Simulation summary

With GFN1-xTB (tight binding), we obtain for In2PAs in P-4m2 a lowest optical phonon frequency at Γ (imaginary shown as negative) of 33.32 cm-1. With EAM (force field), we obtain for tetragonal Pd3 Pt5 in I4/mmm, no. 139 a lowest optical phonon frequency at Γ (imaginary shown as negative) of 72.42 cm-1. With DFT-LDA, we obtain for AgNO2 in Imm2 (+2.4% uniaxial strain along [100]) a lowest optical phonon frequency at Γ (imaginary shown as negative) of 17.85 cm-1. With WC, we obtain for Al3Sn in Pm-3n a lowest optical phonon frequency at Γ (imaginary shown as negative) of -43.48 cm-1. With GGA-PBE, we obtain for rhombohedral Ga1 N5 Sc3 Y1 in R3m, no. 160 (fixed YSc3InN5 cell) a lowest optical phonon frequency at Γ (imaginary shown as negative) of 46.61 cm-1. Calculations on SnTiO2Se in Pmm2 with SevenNet-0 (machine-learned potential) yield a lowest optical phonon frequency at Γ (imaginary shown as negative) of -121.1 cm-1. Calculations on orthorhombic ordered Hf0.25Zr0.25Ti0.5N in Pmmm, no. 47 ((010)-plane biaxial strain: +1.6%, cell clamped out of plane) with r²SCAN yield a lowest optical phonon frequency at Γ (imaginary shown as negative) of 66.40 cm-1. With PET-OMAD-S (machine-learned potential), we obtain for cubic ordered InSb0.75P0.25 in P-43m, no. 215 a lowest optical phonon frequency at Γ (imaginary shown as negative) of 42.25 cm-1. Calculations on hexagonal ordered FeS0.5Se0.5 in P-6m2, no. 187 with GGA-PBEsol yield a lowest optical phonon frequency at Γ (imaginary shown as negative) of 117.8 cm-1. Calculations on an ultrathin sheet of In1 Sb1 Se1 Te2 with PET-OMAD-S (machine-learned potential) yield a lowest optical phonon frequency at Γ (imaginary shown as negative) of 33.74 cm-1. With GGA-PBE, we obtain for tetragonal ordered Ba0.5Sr0.5TiO3 in P4mm, no. 99 (+2.4% uniaxial deformation along [100]) a lowest optical phonon frequency at Γ (imaginary shown as negative) of -221.3 cm-1. With PET-OMAD-S (machine-learned potential), we obtain for tetragonal ordered TiPtSi0.5Ge0.5 in P-4m2, no. 115 (-3.6% [100] uniaxial strain, lateral dimensions fixed) a lowest optical phonon frequency at Γ (imaginary shown as negative) of 107.5 cm-1. With PET-MAD-S 1.6 (machine-learned potential), we obtain for Cd2SeTe in P-4m2 (+3% biaxial strain in the (001) plane) a lowest optical phonon frequency at Γ (imaginary shown as negative) of 40.20 cm-1. With revPBE+D3(BJ), we obtain for hexagonal As2 Mg4 S1 in P-6m2, no. 187 a lowest optical phonon frequency at Γ (imaginary shown as negative) of -67.82 cm-1. With GGA-PBE, we obtain for tetragonal ordered Mg0.5Zn0.5O in P-4m2, no. 115 a lowest optical phonon frequency at Γ (imaginary shown as negative) of 181.4 cm-1 and a mean clamped-ion dielectric constant of 3.766. Calculations on trigonal Cd2 I1 P1 in P3m1, no. 156 (+1% uniaxial deformation along [11-20]) with MACE-MPA-0 (machine-learned potential) yield a lowest optical phonon frequency at Γ (imaginary shown as negative) of 30.12 cm-1.